{"formula": "InGaNAs", "sg": "R3m", "xc": "PET-MAD-S 1.6 (machine-learned potential)", "remark": "without LO-TO splitting", "highest zone-center phonon frequency [cm⁻¹]": 509}
{"formula": "AgCuAs2S2", "sg": "Pmn2_1", "xc": "PET-OMat-S (machine-learned potential)", "remark": "without LO-TO splitting", "highest zone-center phonon frequency [cm⁻¹]": 370}
{"formula": "Hf2CoNi3Si4", "sg": "Cm", "xc": "PET-OMat-S (machine-learned potential)", "remark": "without LO-TO splitting", "highest zone-center phonon frequency [cm⁻¹]": 505}
{"formula": "HfZrNbN3", "sg": "Imm2", "xc": "PET-MAD-S 1.6 (machine-learned potential)", "remark": "without LO-TO splitting", "highest zone-center phonon frequency [cm⁻¹]": 526}
{"formula": "ReCoP", "sg": "Pnma", "xc": "PET-OMat-S (machine-learned potential)", "remark": "without LO-TO splitting", "highest zone-center phonon frequency [cm⁻¹]": 469}
{"formula": "Y2Ni2Ge", "sg": "Immm", "xc": "PET-OMat-S (machine-learned potential)", "remark": "without LO-TO splitting", "highest zone-center phonon frequency [cm⁻¹]": 226}
{"formula": "TiMoCo", "sg": "Ima2", "xc": "MACE-MPA-0 (machine-learned potential)", "remark": "without LO-TO splitting", "highest zone-center phonon frequency [cm⁻¹]": 254}
{"formula": "RhPtNiAl3", "sg": "Amm2", "xc": "MACE-MPA-0 (machine-learned potential)", "remark": "without LO-TO splitting", "highest zone-center phonon frequency [cm⁻¹]": 326}
{"formula": "Nb2W3", "sg": "Fmmm", "xc": "GGA-PBE", "remark": "without LO-TO splitting", "highest zone-center phonon frequency [cm⁻¹]": 224}
{"formula": "PdAuSn8", "sg": "C222", "xc": "PET-OMAD-S (machine-learned potential)", "remark": "without LO-TO splitting", "highest zone-center phonon frequency [cm⁻¹]": 157}
{"formula": "LiBiCl4", "sg": "C2/m", "xc": "PBE+D3(BJ)", "remark": "without LO-TO splitting", "highest zone-center phonon frequency [cm⁻¹]": 271}
{"formula": "ordered Mg0.5Cd0.25Zn0.25O", "sg": "R3m", "xc": "GGA-PBE", "remark": "without LO-TO splitting", "highest zone-center phonon frequency [cm⁻¹]": 572}
{"formula": "SnSi2Ge3", "sg": "I-4m2", "xc": "GGA-PBE", "remark": "without LO-TO splitting", "highest zone-center phonon frequency [cm⁻¹]": 377}
{"formula": "Ir4ZnAlB4", "sg": "C2/m", "xc": "GGA-PBEsol", "remark": "without LO-TO splitting", "highest zone-center phonon frequency [cm⁻¹]": 689}
{"formula": "W2MoSi4Ge2", "sg": "C2", "xc": "GGA-PBE", "remark": "without LO-TO splitting", "highest zone-center phonon frequency [cm⁻¹]": 390}
{"formula": "VAsO5", "sg": "Pmn2_1", "xc": "MACE-MPA-0+D3(BJ) (machine-learned potential)", "remark": "without LO-TO splitting", "highest zone-center phonon frequency [cm⁻¹]": 1042}
{"formula": "RuNiSi4", "sg": "P4/mmm", "xc": "SevenNet-l3i5 (machine-learned potential)", "remark": "doubtful: it relaxed to a cell whose proportions differ from the given one's by over 8%; without LO-TO splitting", "highest zone-center phonon frequency [cm⁻¹]": 373}
{"formula": "Fe2CoPd", "sg": "Cmcm", "xc": "EAM (force field)", "remark": "without LO-TO splitting", "highest zone-center phonon frequency [cm⁻¹]": 301}
{"formula": "Li4BaN2", "sg": "I41/amd", "xc": "GGA-PBEsol", "remark": "without LO-TO splitting", "highest zone-center phonon frequency [cm⁻¹]": 685}
{"formula": "PtNiGe", "sg": "Pmmn", "xc": "GGA-PBEsol", "remark": "without LO-TO splitting", "highest zone-center phonon frequency [cm⁻¹]": 265}
{"formula": "IrCoGe2", "sg": "P21", "xc": "MACE-MPA-0 (machine-learned potential)", "remark": "without LO-TO splitting", "highest zone-center phonon frequency [cm⁻¹]": 276}
{"formula": "ordered Mg0.2Zn0.8S0.2Se0.8", "sg": "R3m", "xc": "PET-OMat-S (machine-learned potential)", "remark": "without LO-TO splitting", "highest zone-center phonon frequency [cm⁻¹]": 326}
{"formula": "WGeSi", "sg": "I4mm", "xc": "SevenNet-l3i5 (machine-learned potential)", "remark": "without LO-TO splitting", "highest zone-center phonon frequency [cm⁻¹]": 411}
{"formula": "Y2Mn2AlSb", "sg": "Amm2", "xc": "MACE-MPA-0 (machine-learned potential)", "remark": "without LO-TO splitting", "highest zone-center phonon frequency [cm⁻¹]": 240}